- GeSiO4 (space group Cmmm), +1.5% biaxial strain in the (001) plane: DFT (PBEsol) largest Si–ligand distance in the first coordination shell 1.834 Å, out-of-plane strain normal to (001) -0.811 %